{"compound": "Ti5MoAu2", "space_group": "P-4m2", "method": "HSE", "V/N [Å³ per atom]": 16.1}
{"compound": "intermetallic LaAg₂Al₂", "space_group": "I4/mmm", "system": "-0.75% biaxial strain in the (110) plane", "method": "r²SCAN+SOC", "density of electronic states g(E) within roughly 0.2 eV on either side of the Fermi level [states/eV per atom]": 0.543, "energy relative to the unstrained structure [meV per atom]": 0.797, "mean in-plane stress σ∥ (positive = tensile) [GPa]": -0.850}
{"compound": "Si₆GeCSn₄", "space_group": "C2", "system": "+1.2% biaxial strain in the (001) plane", "method": "HSE", "V/N [Å³ per atom]": 22.9}
{"compound": "intermetallic MnFePt₄Ni₄", "space_group": "P2/m", "method": "r²SCAN", "remark": "not the ground state", "crystal density [g/cm^3]": 14.11, "average nearest-neighbor distance [angstrom]": 2.520, "lattice parameter along the a axis [angstrom]": 4.679, "cell length b [angstrom]": 2.695, "unit-cell parameter c [angstrom]": 10.63, "β (conventional cell) [deg]": 98.46}
{"compound": "rubidium barium phosphide RbBaP", "space_group": "P6₃/mmc", "method": "AM05", "formation energy [eV/atom]": -0.74}
{"compound": "gold phosphide AuP₂", "space_group": "P2₁/c", "method": "evGW0@r²SCAN", "theoretical min. direct gap [eV]": 0.432}
{"compound": "LuCoPO", "space_group": "P4/nmm", "system": "-0.75% biaxial strain in the (001) plane", "method": "LDA", "density of electronic states g(E) within roughly 0.2 eV on either side of the Fermi level [states/eV per atom]": 0.387, "spin polarisation near the Fermi level [%]": 9.43, "largest local spin magnetic moment μ_spin [μB]": 0.383}
{"compound": "Ga₂Al₃P₂Sb₃", "space_group": "R3m", "system": "at 6 GPa", "method": "HSE", "theoretical min. direct gap [eV]": 1.197}